First-principles data

formula, symmetry, functional, remark, result
bavsiite (BaVSi2O7), -, r2SCAN+U, has imaginary modes, lowest phonon frequency ω_min (imaginary shown as negative) -31 cm^-1; maximum phonon frequency 1172 cm^-1; highest Γ-point LO phonon wavenumber 1172 cm^-1
GeS, Cmcm, r2SCAN+rVV10, has imaginary modes, lowest phonon frequency ω_min (imaginary shown as negative) -156 cm^-1; maximum phonon frequency 341 cm^-1; highest Γ-point LO phonon wavenumber 339 cm^-1
YCu2ScO2Se2, P4mm, r2SCAN meta-GGA, has imaginary modes, lowest phonon frequency ω_min (imaginary shown as negative) -14 cm^-1; maximum phonon frequency 620 cm^-1; highest Γ-point LO phonon wavenumber 594 cm^-1
GaV3O8, Cm, r2SCAN+U, has imaginary modes, lowest phonon frequency ω_min (imaginary shown as negative) -40 cm^-1; maximum phonon frequency 994 cm^-1; highest Γ-point LO phonon wavenumber 986 cm^-1
double perovskite Ba2ZnUO6, -, r2SCAN meta-GGA, has imaginary modes, lowest phonon frequency ω_min (imaginary shown as negative) -23 cm^-1; maximum phonon frequency 743 cm^-1
K3HSe2O8 (tripotassium hydrogen diselenate), C2/c, r2SCAN meta-GGA, has imaginary modes, lowest phonon frequency ω_min (imaginary shown as negative) -612 cm^-1; maximum phonon frequency 1616 cm^-1; highest Γ-point LO phonon wavenumber 1616 cm^-1
AuSnIrSe3, Cmcm, r2SCAN meta-GGA, has imaginary modes, lowest phonon frequency ω_min (imaginary shown as negative) -14 cm^-1; maximum phonon frequency 248 cm^-1
B2 lead monoselenide, -, r2SCAN+rVV10, has imaginary modes, lowest phonon frequency ω_min (imaginary shown as negative) -96 cm^-1; maximum phonon frequency 145 cm^-1
N2H9InP2O8, Fdd2, r2SCAN meta-GGA, has imaginary modes, lowest phonon frequency ω_min (imaginary shown as negative) -486 cm^-1; maximum phonon frequency 3374 cm^-1; highest Γ-point LO phonon wavenumber 3374 cm^-1
SrTiRuO6, P2, r2SCAN meta-GGA, has imaginary modes, lowest phonon frequency ω_min (imaginary shown as negative) -136 cm^-1
K2TiF6, Fm-3m, r2SCAN meta-GGA, has imaginary modes, lowest phonon frequency ω_min (imaginary shown as negative) -32 cm^-1; maximum phonon frequency 677 cm^-1; highest Γ-point LO phonon wavenumber 677 cm^-1
MFM-300(Sc) (C16H8O10Sc2), -, r2SCAN+rVV10, has imaginary modes, lowest phonon frequency ω_min (imaginary shown as negative) -69 cm^-1; maximum phonon frequency 3850 cm^-1
CaMgSnF6, P312, r2SCAN meta-GGA, has imaginary modes, lowest phonon frequency ω_min (imaginary shown as negative) -46 cm^-1; maximum phonon frequency 515 cm^-1; highest Γ-point LO phonon wavenumber 515 cm^-1
ScAlSe3, Ama2, r2SCAN+rVV10, has imaginary modes, lowest phonon frequency ω_min (imaginary shown as negative) -12 cm^-1; maximum phonon frequency 434 cm^-1; highest Γ-point LO phonon wavenumber 434 cm^-1
Y2Ag3ScS6, C2/m, r2SCAN meta-GGA, has imaginary modes, lowest phonon frequency ω_min (imaginary shown as negative) -34 cm^-1; maximum phonon frequency 364 cm^-1; highest Γ-point LO phonon wavenumber 364 cm^-1
K4RuO5, C2, r2SCAN meta-GGA, has imaginary modes, lowest phonon frequency ω_min (imaginary shown as negative) -32 cm^-1; maximum phonon frequency 784 cm^-1; highest Γ-point LO phonon wavenumber 784 cm^-1
CaLa2Cu2O6, I4/mmm, r2SCAN meta-GGA, has imaginary modes, lowest phonon frequency ω_min (imaginary shown as negative) -70 cm^-1; maximum phonon frequency 691 cm^-1; highest Γ-point LO phonon wavenumber 691 cm^-1
Al2Se5, C2/m, r2SCAN+rVV10, has imaginary modes, lowest phonon frequency ω_min (imaginary shown as negative) -60 cm^-1; maximum phonon frequency 467 cm^-1
CaFe3Ti4O12, Im-3, r2SCAN+U, has imaginary modes, lowest phonon frequency ω_min (imaginary shown as negative) -39 cm^-1; maximum phonon frequency 786 cm^-1
LaNb7O19, P321, r2SCAN meta-GGA, has imaginary modes, lowest phonon frequency ω_min (imaginary shown as negative) -48 cm^-1; maximum phonon frequency 978 cm^-1
Pt2MnAl, I4/mmm, r2SCAN meta-GGA, has imaginary modes, lowest phonon frequency ω_min (imaginary shown as negative) -40 cm^-1; maximum phonon frequency 324 cm^-1
Sb2Se3 (diantimony triselenide), Fdd2, r2SCAN+rVV10, has imaginary modes, lowest phonon frequency ω_min (imaginary shown as negative) -63 cm^-1; maximum phonon frequency 211 cm^-1; highest Γ-point LO phonon wavenumber 209 cm^-1
TaNb3(PO4)6, R3, r2SCAN meta-GGA, has imaginary modes, lowest phonon frequency ω_min (imaginary shown as negative) -101 cm^-1
BaSr7Ti8O24, Pm-3m, r2SCAN meta-GGA, has imaginary modes, lowest phonon frequency ω_min (imaginary shown as negative) -107 cm^-1; maximum phonon frequency 830 cm^-1
CsNdNb2O7, P4/mmm, r2SCAN meta-GGA, has imaginary modes, lowest phonon frequency ω_min (imaginary shown as negative) -164 cm^-1; maximum phonon frequency 929 cm^-1
LiBa4Pu3O12, C2/m, r2SCAN meta-GGA, has imaginary modes, lowest phonon frequency ω_min (imaginary shown as negative) -179 cm^-1; maximum phonon frequency 723 cm^-1
Zn3(VO)2(PO4)4, Fmm2, r2SCAN meta-GGA, has imaginary modes, lowest phonon frequency ω_min (imaginary shown as negative) -38 cm^-1; maximum phonon frequency 1354 cm^-1; highest Γ-point LO phonon wavenumber 1354 cm^-1
CaY2ZrN4, P2/m, r2SCAN meta-GGA, has imaginary modes, lowest phonon frequency ω_min (imaginary shown as negative) -188 cm^-1
MgMo2O7 (magnesium dimolybdate), P2_1, r2SCAN meta-GGA, has imaginary modes, lowest phonon frequency ω_min (imaginary shown as negative) -67 cm^-1; maximum phonon frequency 1020 cm^-1; highest Γ-point LO phonon wavenumber 1020 cm^-1
BiCuTeO6, P2/c, r2SCAN meta-GGA, has imaginary modes, lowest phonon frequency ω_min (imaginary shown as negative) -37 cm^-1; maximum phonon frequency 711 cm^-1; highest Γ-point LO phonon wavenumber 711 cm^-1
SrHfSiO5, C2/c, r2SCAN meta-GGA, has imaginary modes, lowest phonon frequency ω_min (imaginary shown as negative) -21 cm^-1; maximum phonon frequency 992 cm^-1; highest Γ-point LO phonon wavenumber 981 cm^-1
MnOF3, C2/c, r2SCAN+U+rVV10, has imaginary modes, lowest phonon frequency ω_min (imaginary shown as negative) -70 cm^-1